Simulation summary

* Si5C3Ge2 (C2, #5), (100) face, t_film = 11.4 Å: RPBE calculated smallest direct gap 0.459 eV
* zinc-blende AlAs (F-43m), (110) surface, 10.1 Å film: SCAN calculated smallest direct gap 1.561 eV; vs observed: bulk AlAs (zincblende, F-43m): smallest direct gap = 3.1 eV (low temperature)
* 3C-SiC (F-43m), (110) surface, 7.7 Å film, hydrogen-capped: HSE06 calculated smallest direct gap 3.156 eV; vs observed: bulk SiC (3C, F-43m): smallest direct gap = 6.0 eV (298 K)
* ZnCdSrAs2 (P3m1, #156), (11-20) face, t_film = 4.3 Å: HSE06@PBE calculated smallest direct gap 1.668 eV